Computed values

Calculations on monoclinic Zn₃N₂ (#12) with MACE-MPA-0 (machine-learned potential) yield a volume per atom of 11.5 Å³/atom.
Calculations on tetragonal ZnSc₂GeN₄ (#121) (in the unit cell of ZnGa₂GeN₄) with PET-OMat-S (machine-learned potential) yield an incompressibility of 227 GPa.